DFT (PBEsol) gives Mo₄TaW₃ (space group Pmmm) ((100) plane strained biaxially by +1.5%) an average volume per atom of 16.0 A^3/atom.

vdW-DF3-opt1 gives NbO₄Y (space group F-43m) a VRH shear modulus G of 8.62 GPa, a Hill-averaged Young's modulus of 24.79 GPa, an elastic modulus C11 of 74.33 GPa, an elastic modulus C12 of 62.49 GPa and an elastic modulus C44 of 11.09 GPa.